Simulation summary

At the r2SCAN with a full core hole level, an O atom (neighbours Ga at 1.87 Å (which has 4 O), Ga at 1.91 Å (4 O), Ga at 1.93 Å (4 O); 1.81 Å from the defect) at an O vacancy (charge +2; the missing O was bonded to 2 Ga and 2 Zn; nearest metals Ga at 2.2 Å, Ga at 2.4 Å, Zn at 2.5 Å, Zn at 2.7 Å and Ga at 3.0 Å) in amorphous Ga-Zn mixed oxide with a molar Ga-to-Zn ratio of 5:1 (broadened by 1 eV, energy scale aligned to the experimental peak of ZnO) (remark: such values missed their lab check; a learned potential made the glass; includes a lasting rearrangement of the glass) shows an onset of the O K-edge absorption (where the cross-section reaches 0.25 Mb) of 533.28 eV, a centroid of the O K-edge absorption (over 528 to 548 eV) of 538.45 eV, a peak energy of the O K-edge absorption (1st of 2 peaks) of 534.4 eV and a peak energy of the O K-edge absorption (2nd of 2 peaks) of 537.8 eV. At the LAK with a full core hole on r2SCAN geometries level, an O atom (of a hydroxyl; neighbours Zn at 1.99 Å (which has 4 O), Zn at 2.13 Å (4 O), In at 2.29 Å (6 O); H at 0.989 Å; 0.99 Å from the defect) at interstitial H (charge +1; as a hydroxyl; nearest metals Zn at 2.5 Å, Zn at 2.5 Å, In at 2.7 Å, In at 2.9 Å and Zn at 3.1 Å) in amorphous In-Zn mixed oxide with a molar In-to-Zn ratio of 1:2 (broadened by 1 eV, energy scale aligned to the experimental peak of ZnO) (remark: such values missed their lab check; a learned potential made the glass; includes a lasting rearrangement of the glass) shows an onset of the O K-edge absorption (where the cross-section reaches 0.25 Mb) of 533.65 eV, a centroid of the O K-edge absorption (over 528 to 548 eV) of 539.29 eV, a peak energy of the O K-edge absorption (1st of 2 peaks) of 538.0 eV and a peak energy of the O K-edge absorption (2nd of 2 peaks) of 545.9 eV. According to LAK with a full core hole on r2SCAN geometries, an O atom (neighbours Ga at 1.91 Å (which has 4 O), Zn at 2.02 Å (4 O), In at 2.16 Å (6 O), In at 2.37 Å (6 O)) in amorphous oxide with a metal composition of In:Ga:Zn = 3:2:1 (pristine, quenched model 7, 1 eV broadening, energies calibrated against the measured ZnO peak) (remark: such values missed their lab check; a learned potential made the glass) has an onset of the O K-edge absorption (where the cross-section reaches 0.25 Mb) of 532.01 eV, a centroid of the O K-edge absorption (over 528 to 548 eV) of 538.43 eV, a peak energy of the O K-edge absorption (1st of 3 peaks) of 533.7 eV, a peak energy of the O K-edge absorption (2nd of 3 peaks) of 536.5 eV and a peak energy of the O K-edge absorption (3rd of 3 peaks) of 541.9 eV. According to LAK with a full core hole on r2SCAN geometries, an O atom (neighbours Ga at 1.92 Å (which has 5 O), Ga at 1.94 Å (5 O), Zn at 2.03 Å (4 O), In at 2.43 Å (6 O)) in amorphous oxide with a metal composition of In:Ga:Zn = 2:3:1 (pristine, quenched model 1, 1 eV broadening, energies calibrated against the measured ZnO peak) (remark: such values missed their lab check; a learned potential made the glass) has an onset of the O K-edge absorption (where the cross-section reaches 0.25 Mb) of 532.30 eV, a centroid of the O K-edge absorption (over 528 to 548 eV) of 538.76 eV, a peak energy of the O K-edge absorption (1st of 4 peaks) of 534.2 eV, a peak energy of the O K-edge absorption (2nd of 4 peaks) of 538.4 eV, a peak energy of the O K-edge absorption (3rd of 4 peaks) of 541.4 eV and a peak energy of the O K-edge absorption (4th of 4 peaks) of 544.6 eV. At the r2SCAN with half a core hole level, an O atom (neighbours In at 2.04 Å (which has 5 O), In at 2.05 Å (6 O), In at 2.16 Å (5 O)) in amorphous In-Ga mixed oxide with a molar In-to-Ga ratio of 1:1 (pristine, quenched model 6, 1 eV broadening, energies calibrated against the measured ZnO peak) (remark: such values missed their lab check; a learned potential made the glass) shows an onset of the O K-edge absorption (where the cross-section reaches 0.25 Mb) of 531.37 eV, a centroid of the O K-edge absorption (over 528 to 548 eV) of 538.75 eV, a peak energy of the O K-edge absorption (1st of 4 peaks) of 533.3 eV, a peak energy of the O K-edge absorption (2nd of 4 peaks) of 534.8 eV, a peak energy of the O K-edge absorption (3rd of 4 peaks) of 540.2 eV and a peak energy of the O K-edge absorption (4th of 4 peaks) of 546.8 eV. According to r2SCAN with a full core hole, an O atom (neighbours Zn at 2.01 Å (which has 4 O), In at 2.09 Å (6 O), In at 2.13 Å (6 O), In at 2.35 Å (6 O)) in amorphous In-Zn mixed oxide with a molar In-to-Zn ratio of 5:1 (pristine, quenched model 1, 1 eV broadening, energies calibrated against the measured ZnO peak) (remark: such values missed their lab check; a learned potential made the glass) has an onset of the O K-edge absorption (where the cross-section reaches 0.25 Mb) of 531.91 eV, a centroid of the O K-edge absorption (over 528 to 548 eV) of 538.11 eV, a peak energy of the O K-edge absorption (1st of 2 peaks) of 533.4 eV and a peak energy of the O K-edge absorption (2nd of 2 peaks) of 538.3 eV. According to r2SCAN with half a core hole, the mean spectrum of 8 random O atoms in amorphous Ga-Zn mixed oxide with a molar Ga-to-Zn ratio of 1:5 (pristine, quenched model 1, 1 eV broadening, energies calibrated against the measured ZnO peak) (remark: such values missed their lab check; a learned potential made the glass) has an onset of the O K-edge absorption (where the cross-section reaches 0.25 Mb) of 532.38 eV, a centroid of the O K-edge absorption (over 528 to 548 eV) of 538.97 eV, a peak energy of the O K-edge absorption (1st of 2 peaks) of 535.8 eV and a peak energy of the O K-edge absorption (2nd of 2 peaks) of 537.6 eV. At the r2SCAN with half a core hole level, an O atom (neighbours Ga at 1.86 Å (which has 4 O), Ga at 1.95 Å (4 O), Zn at 2.05 Å (4 O), In at 2.26 Å (6 O)) in amorphous oxide with a metal composition of In:Ga:Zn = 4:1:1 (quenched sample #7, defects: none, rearranged to lower energy, broadening: 1 eV, energy calibration: measured ZnO peak) (remark: such values missed their lab check; a learned potential made the glass) shows an onset of the O K-edge absorption (where the cross-section reaches 0.25 Mb) of 532.76 eV, a centroid of the O K-edge absorption (over 528 to 548 eV) of 539.20 eV, a peak energy of the O K-edge absorption (1st of 2 peaks) of 535.0 eV and a peak energy of the O K-edge absorption (2nd of 2 peaks) of 539.4 eV. At the r2SCAN with half a core hole level, an O atom (neighbours Ga at 1.80 Å (which has 4 O), Ga at 1.83 Å (4 O), In at 2.17 Å (6 O)) in InGaZnO4 (amorphous, low density, 5.53 g/cm³) (pristine, quenched model 7, 1 eV broadening, energies calibrated against the measured ZnO peak) (remark: such values missed their lab check; a learned potential made the glass) shows an onset of the O K-edge absorption (where the cross-section reaches 0.25 Mb) of 532.60 eV, a centroid of the O K-edge absorption (over 528 to 548 eV) of 539.43 eV, a peak energy of the O K-edge absorption (1st of 2 peaks) of 537.2 eV and a peak energy of the O K-edge absorption (2nd of 2 peaks) of 539.2 eV. At the r2SCAN with a full core hole level, an O atom (neighbours Ga at 1.85 Å (which has 4 O), Ga at 1.89 Å (4 O), Ga at 1.98 Å (3 O); 3.07 Å from the defect) at an O vacancy (charge 0; the missing O was bonded to 1 Ga and 3 Zn; nearest metals Zn at 1.6 Å, Ga at 1.6 Å, Zn at 1.8 Å, Ga at 3.0 Å and Zn at 3.0 Å) in amorphous Ga-Zn mixed oxide with a molar Ga-to-Zn ratio of 1:1 (broadened by 1 eV, energy scale aligned to the experimental peak of ZnO) (remark: such values missed their lab check; a learned potential made the glass) shows an onset of the O K-edge absorption (where the cross-section reaches 0.25 Mb) of 532.68 eV, a centroid of the O K-edge absorption (over 528 to 548 eV) of 538.68 eV, a peak energy of the O K-edge absorption (1st of 2 peaks) of 535.5 eV and a peak energy of the O K-edge absorption (2nd of 2 peaks) of 537.5 eV. According to r2SCAN with half a core hole, an O atom (neighbours Ga at 1.86 Å (which has 4 O), Ga at 1.92 Å (3 O), Ga at 1.98 Å (5 O); 2.4 Å from the defect) at an O vacancy (charge 0; the missing O was bonded to 1 In and 2 Ga; nearest metals In at 1.4 Å, Ga at 1.5 Å, Ga at 2.5 Å, In at 3.4 Å and Ga at 3.6 Å) in amorphous In-Ga mixed oxide with a molar In-to-Ga ratio of 1:5 (broadened by 1 eV, energy scale aligned to the experimental peak of ZnO) (remark: such values missed their lab check; a learned potential made the glass) has an onset of the O K-edge absorption (where the cross-section reaches 0.25 Mb) of 532.33 eV, a centroid of the O K-edge absorption (over 528 to 548 eV) of 539.06 eV, a peak energy of the O K-edge absorption (1st of 2 peaks) of 535.3 eV and a peak energy of the O K-edge absorption (2nd of 2 peaks) of 541.5 eV. According to LAK with a full core hole on r2SCAN geometries, an O atom (neighbours Ga at 1.90 Å (which has 5 O), In at 2.03 Å (4 O), In at 2.04 Å (5 O)) in amorphous In-Ga mixed oxide with a molar In-to-Ga ratio of 2:1 (pristine, quenched model 1, 1 eV broadening, energies calibrated against the measured ZnO peak) (remark: such values missed their lab check; a learned potential made the glass) has an onset of the O K-edge absorption (where the cross-section reaches 0.25 Mb) of 531.79 eV, a centroid of the O K-edge absorption (over 528 to 548 eV) of 538.83 eV, a peak energy of the O K-edge absorption (1st of 5 peaks) of 533.1 eV, a peak energy of the O K-edge absorption (2nd of 5 peaks) of 535.3 eV, a peak energy of the O K-edge absorption (3rd of 5 peaks) of 538.0 eV and a peak energy of the O K-edge absorption (4th of 5 peaks) of 541.5 eV. At the r2SCAN with a full core hole level, a hydroxyl's O at interstitial H (charge +1) in amorphous oxide with a metal composition of In:Ga:Zn = 2:2:1 (remark: such values missed their lab check; a learned potential made the glass; some sites include a lasting rearrangement of the glass) shows an onset of the O K-edge absorption (where the cross-section reaches 0.25 Mb, with 1 eV broadening, calibrated to ZnO's measured peak, mean over 33 sites) of 533.54 eV, an onset of the O K-edge absorption (where the cross-section reaches 0.25 Mb, with 1 eV broadening, calibrated to ZnO's measured peak, lowest of 33 sites) of 532.53 eV, an onset of the O K-edge absorption (where the cross-section reaches 0.25 Mb, with 1 eV broadening, calibrated to ZnO's measured peak, highest of 33 sites) of 534.47 eV, a scatter (1σ) of the onset of the O K-edge absorption (over 33 sites) of 0.47 eV and an onset of the O K-edge absorption (where the cross-section reaches 0.25 Mb, with 1 eV broadening, calibrated to ZnO's measured peak, mean over the 3 sites where it's bonded to 2 Ga) of 534.09 eV. According to LAK with a full core hole on r2SCAN geometries, an O atom (neighbours Zn at 1.95 Å (which has 4 O), Ga at 2.15 Å (5 O), In at 2.18 Å (6 O), In at 2.24 Å (6 O); 3.5 Å from the defect) at an O vacancy (charge 0; the missing O was bonded to 2 Ga and 1 Zn; nearest metals Ga at 1.3 Å, Zn at 1.9 Å, Ga at 2.7 Å, Zn at 2.8 Å and In at 3.4 Å) in amorphous In-Ga-Zn oxide (In:Ga:Zn = 2:1:2) (1 eV broadening, energy scale calibrated to ZnO's measured peak) (remark: such values missed their lab check; a learned potential made the glass; includes a lasting rearrangement of the glass) has an onset of the O K-edge absorption (where the cross-section reaches 0.25 Mb) of 531.73 eV, a centroid of the O K-edge absorption (over 528 to 548 eV) of 538.17 eV, a peak energy of the O K-edge absorption (1st of 3 peaks) of 533.5 eV, a peak energy of the O K-edge absorption (2nd of 3 peaks) of 538.1 eV and a peak energy of the O K-edge absorption (3rd of 3 peaks) of 541.0 eV. According to r2SCAN with half a core hole, an O atom (neighbours Ga at 1.84 Å (which has 4 O), Zn at 1.98 Å (4 O), Ga at 2.01 Å (5 O), Zn at 2.16 Å (5 O)) in amorphous oxide with a metal composition of In:Ga:Zn = 1:3:2 (pristine, quenched model 6, 1 eV broadening, energies calibrated against the measured ZnO peak) (remark: such values missed their lab check; a learned potential made the glass) has an onset of the O K-edge absorption (where the cross-section reaches 0.25 Mb) of 532.93 eV, a centroid of the O K-edge absorption (over 528 to 548 eV) of 539.14 eV, a peak energy of the O K-edge absorption (1st of 3 peaks) of 535.7 eV, a peak energy of the O K-edge absorption (2nd of 3 peaks) of 541.4 eV and a peak energy of the O K-edge absorption (3rd of 3 peaks) of 545.6 eV. According to LAK with a full core hole on r2SCAN geometries, an O atom (neighbours Ga at 1.82 Å (which has 4 O), Ga at 1.90 Å (6 O), Ga at 1.96 Å (6 O)) in amorphous Ga2O3 (defect-free, quenched sample 8, 1 eV broadening, energy scale calibrated to ZnO's measured peak) (remark: such values missed their lab check; a learned potential made the glass) has an onset of the O K-edge absorption (where the cross-section reaches 0.25 Mb) of 532.76 eV, a centroid of the O K-edge absorption (over 528 to 548 eV) of 539.24 eV, a peak energy of the O K-edge absorption (1st of 2 peaks) of 535.1 eV and a peak energy of the O K-edge absorption (2nd of 2 peaks) of 539.1 eV. At the r2SCAN with half a core hole level, an O atom (neighbours Zn at 1.88 Å (which has 3 O), Zn at 1.99 Å (4 O), In at 2.22 Å (5 O), In at 2.39 Å (6 O); 2.98 Å from the defect) at an O vacancy (charge +2; the missing O was bonded to 1 Ga and 2 Zn; nearest metals Zn at 2.1 Å, Zn at 2.3 Å, Ga at 2.9 Å, Zn at 3.1 Å and Zn at 3.2 Å) in amorphous oxide with a metal composition of In:Ga:Zn = 1:1:4 (broadened by 1 eV, energy scale aligned to the experimental peak of ZnO) (remark: such values missed their lab check; a learned potential made the glass) shows an onset of the O K-edge absorption (where the cross-section reaches 0.25 Mb) of 531.56 eV, a centroid of the O K-edge absorption (over 528 to 548 eV) of 538.26 eV, a peak energy of the O K-edge absorption (1st of 3 peaks) of 533.6 eV, a peak energy of the O K-edge absorption (2nd of 3 peaks) of 537.5 eV and a peak energy of the O K-edge absorption (3rd of 3 peaks) of 544.6 eV. According to LAK with a full core hole on r2SCAN geometries, an O atom (neighbours In at 2.07 Å (which has 5 O), In at 2.08 Å (5 O), In at 2.22 Å (6 O)) in In2O3 in the amorphous phase (pristine, quenched model 7, 1 eV broadening, energies calibrated against the measured ZnO peak) (remark: such values missed their lab check; a learned potential made the glass) has an onset of the O K-edge absorption (where the cross-section reaches 0.25 Mb) of 530.91 eV, a centroid of the O K-edge absorption (over 528 to 548 eV) of 538.00 eV, a peak energy of the O K-edge absorption (1st of 2 peaks) of 532.8 eV and a peak energy of the O K-edge absorption (2nd of 2 peaks) of 537.1 eV. At the r2SCAN with a full core hole level, an O atom (neighbours In at 2.13 Å (which has 5 O), In at 2.16 Å (6 O), In at 2.18 Å (6 O)) in amorphous In-Zn oxide (In:Zn = 2:1) (defect-free, quenched sample 3, 1 eV broadening, energy scale calibrated to ZnO's measured peak) (remark: such values missed their lab check; a learned potential made the glass) shows an onset of the O K-edge absorption (where the cross-section reaches 0.25 Mb) of 531.13 eV, a centroid of the O K-edge absorption (over 528 to 548 eV) of 537.91 eV, a peak energy of the O K-edge absorption (1st of 4 peaks) of 532.6 eV, a peak energy of the O K-edge absorption (2nd of 4 peaks) of 536.5 eV, a peak energy of the O K-edge absorption (3rd of 4 peaks) of 538.1 eV and a peak energy of the O K-edge absorption (4th of 4 peaks) of 544.9 eV. At the LAK with a full core hole on r2SCAN geometries level, an O atom (neighbours Zn at 1.93 Å (which has 4 O), Zn at 2.00 Å (4 O), In at 2.10 Å (5 O), Zn at 2.16 Å (5 O); 2.53 Å from the defect) at an O vacancy (charge +2; the missing O was bonded to 3 In and 2 Zn; nearest metals In at 2.5 Å, In at 2.5 Å, Zn at 2.5 Å, In at 2.6 Å and Zn at 2.7 Å) in amorphous In-Zn mixed oxide with a molar In-to-Zn ratio of 1:5 (broadened by 1 eV, energy scale aligned to the experimental peak of ZnO) (remark: such values missed their lab check; a learned potential made the glass) shows an onset of the O K-edge absorption (where the cross-section reaches 0.25 Mb) of 531.69 eV, a centroid of the O K-edge absorption (over 528 to 548 eV) of 538.25 eV, a peak energy of the O K-edge absorption (1st of 2 peaks) of 535.2 eV and a peak energy of the O K-edge absorption (2nd of 2 peaks) of 536.7 eV. According to LAK with a full core hole on r2SCAN geometries, an O atom (neighbours Zn at 1.89 Å (which has 4 O), Ga at 1.92 Å (4 O), Ga at 1.95 Å (4 O), Zn at 2.09 Å (4 O)) in amorphous oxide with a metal composition of In:Ga:Zn = 1:1:2 (pristine, quenched model 6, 1 eV broadening, energies calibrated against the measured ZnO peak) (remark: such values missed their lab check; a learned potential made the glass) has an onset of the O K-edge absorption (where the cross-section reaches 0.25 Mb) of 532.99 eV, a centroid of the O K-edge absorption (over 528 to 548 eV) of 538.77 eV and a peak energy of the O K-edge absorption (the only peak) of 534.5 eV. According to LAK with a full core hole on r2SCAN geometries, an O atom (neighbours Ga at 1.85 Å (which has 4 O), Ga at 1.92 Å (4 O), Zn at 1.95 Å (3 O); 1.98 Å from the defect) at an O vacancy (charge +2; the missing O was bonded to 2 Ga and 1 Zn; nearest metals Ga at 2.3 Å, Zn at 2.3 Å, Ga at 2.4 Å, Ga at 3.1 Å and Ga at 3.4 Å) in amorphous Ga-Zn oxide (Ga:Zn = 2:1) (1 eV broadening, energy scale calibrated to ZnO's measured peak) (remark: such values missed their lab check; a learned potential made the glass) has an onset of the O K-edge absorption (where the cross-section reaches 0.25 Mb) of 532.36 eV, a centroid of the O K-edge absorption (over 528 to 548 eV) of 538.44 eV, a peak energy of the O K-edge absorption (1st of 4 peaks) of 534.1 eV, a peak energy of the O K-edge absorption (2nd of 4 peaks) of 536.7 eV, a peak energy of the O K-edge absorption (3rd of 4 peaks) of 539.3 eV and a peak energy of the O K-edge absorption (4th of 4 peaks) of 544.6 eV. According to r2SCAN with half a core hole, an O atom (neighbours Zn at 1.93 Å (which has 5 O), In at 2.12 Å (5 O), In at 2.14 Å (6 O), In at 2.36 Å (6 O)) in amorphous oxide with a metal composition of In:Ga:Zn = 3:1:2 (pristine, quenched model 7, 1 eV broadening, energies calibrated against the measured ZnO peak) (remark: such values missed their lab check; a learned potential made the glass) has an onset of the O K-edge absorption (where the cross-section reaches 0.25 Mb) of 531.58 eV, a centroid of the O K-edge absorption (over 528 to 548 eV) of 538.77 eV, a peak energy of the O K-edge absorption (1st of 4 peaks) of 533.2 eV, a peak energy of the O K-edge absorption (2nd of 4 peaks) of 535.0 eV, a peak energy of the O K-edge absorption (3rd of 4 peaks) of 539.4 eV and a peak energy of the O K-edge absorption (4th of 4 peaks) of 546.8 eV. At the r2SCAN with half a core hole level, an O atom (neighbours Zn at 2.05 Å (which has 4 O), In at 2.21 Å (5 O), In at 2.22 Å (5 O), In at 2.27 Å (5 O); 1.64 Å from the defect) at an O vacancy (charge +2; the missing O was bonded to 2 In and 1 Zn; nearest metals Zn at 1.9 Å, In at 2.2 Å, In at 2.3 Å, In at 3.2 Å and In at 3.5 Å) in amorphous oxide with a metal composition of In:Ga:Zn = 10:1:1 (broadened by 1 eV, energy scale aligned to the experimental peak of ZnO) (remark: such values missed their lab check; a learned potential made the glass) shows an onset of the O K-edge absorption (where the cross-section reaches 0.25 Mb) of 531.09 eV, a centroid of the O K-edge absorption (over 528 to 548 eV) of 538.25 eV, a peak energy of the O K-edge absorption (1st of 2 peaks) of 533.0 eV and a peak energy of the O K-edge absorption (2nd of 2 peaks) of 538.3 eV. At the LAK with a full core hole on r2SCAN geometries level, an O atom (neighbours Ga at 1.89 Å (which has 4 O), Ga at 1.97 Å (4 O), In at 2.23 Å (6 O), In at 2.43 Å (5 O); 3.97 Å from the defect) at an O vacancy (charge +2; the missing O was bonded to 2 In and 2 Ga; nearest metals Ga at 2.0 Å, Ga at 2.1 Å, In at 2.6 Å, In at 2.7 Å and In at 3.6 Å) in amorphous In-Ga mixed oxide with a molar In-to-Ga ratio of 3:1 (broadened by 1 eV, energy scale aligned to the experimental peak of ZnO) (remark: such values missed their lab check; a learned potential made the glass) shows an onset of the O K-edge absorption (where the cross-section reaches 0.25 Mb) of 532.54 eV, a centroid of the O K-edge absorption (over 528 to 548 eV) of 538.29 eV, a peak energy of the O K-edge absorption (1st of 2 peaks) of 534.5 eV and a peak energy of the O K-edge absorption (2nd of 2 peaks) of 539.2 eV. According to r2SCAN with a full core hole, an O atom (neighbours Zn at 1.99 Å (which has 4 O), In at 2.21 Å (5 O), In at 2.26 Å (6 O), In at 2.35 Å (6 O)) in amorphous In-Ga-Zn oxide (In:Ga:Zn = 5:1:3) (defect-free, quenched sample 6, 1 eV broadening, energy scale calibrated to ZnO's measured peak) (remark: such values missed their lab check; a learned potential made the glass) has an onset of the O K-edge absorption (where the cross-section reaches 0.25 Mb) of 531.38 eV, a centroid of the O K-edge absorption (over 528 to 548 eV) of 537.93 eV, a peak energy of the O K-edge absorption (1st of 3 peaks) of 532.9 eV, a peak energy of the O K-edge absorption (2nd of 3 peaks) of 536.9 eV and a peak energy of the O K-edge absorption (3rd of 3 peaks) of 543.8 eV. At the r2SCAN with half a core hole level, an O atom (neighbours Ga at 1.81 Å (which has 4 O), In at 2.11 Å (5 O), In at 2.13 Å (5 O)) in amorphous In-Ga-Zn oxide (In:Ga:Zn = 2:1:1) (defect-free, quenched sample 5, 1 eV broadening, energy scale calibrated to ZnO's measured peak) (remark: such values missed their lab check; a learned potential made the glass) shows an onset of the O K-edge absorption (where the cross-section reaches 0.25 Mb) of 531.75 eV, a centroid of the O K-edge absorption (over 528 to 548 eV) of 539.02 eV, a peak energy of the O K-edge absorption (1st of 3 peaks) of 533.1 eV, a peak energy of the O K-edge absorption (2nd of 3 peaks) of 538.2 eV and a peak energy of the O K-edge absorption (3rd of 3 peaks) of 539.8 eV. At the r2SCAN with half a core hole level, an O atom (neighbours Ga at 1.86 Å (which has 4 O), Zn at 2.02 Å (4 O), Zn at 2.04 Å (4 O), In at 2.20 Å (5 O)) in amorphous oxide with a metal composition of In:Ga:Zn = 2:1:3 (pristine, quenched model 2, 1 eV broadening, energies calibrated against the measured ZnO peak) (remark: such values missed their lab check; a learned potential made the glass) shows an onset of the O K-edge absorption (where the cross-section reaches 0.25 Mb) of 532.51 eV, a centroid of the O K-edge absorption (over 528 to 548 eV) of 538.76 eV, a peak energy of the O K-edge absorption (1st of 3 peaks) of 534.8 eV, a peak energy of the O K-edge absorption (2nd of 3 peaks) of 537.8 eV and a peak energy of the O K-edge absorption (3rd of 3 peaks) of 545.8 eV. At the r2SCAN with half a core hole level, an O atom (neighbours Zn at 1.99 Å (which has 3 O), Zn at 2.06 Å (4 O), In at 2.12 Å (5 O), In at 2.19 Å (6 O); 2.0 Å from the defect) at an O vacancy (charge 0; the missing O was bonded to 3 In and 1 Zn; nearest metals In at 1.8 Å, In at 2.0 Å, Zn at 2.5 Å, In at 2.7 Å and In at 3.5 Å) in amorphous In-Zn mixed oxide with a molar In-to-Zn ratio of 1:3 (broadened by 1 eV, energy scale aligned to the experimental peak of ZnO) (remark: such values missed their lab check; a learned potential made the glass; it may ionize in a larger cell) shows an onset of the O K-edge absorption (where the cross-section reaches 0.25 Mb) of 531.49 eV, a centroid of the O K-edge absorption (over 528 to 548 eV) of 538.56 eV, a peak energy of the O K-edge absorption (1st of 3 peaks) of 534.0 eV, a peak energy of the O K-edge absorption (2nd of 3 peaks) of 539.1 eV and a peak energy of the O K-edge absorption (3rd of 3 peaks) of 543.4 eV.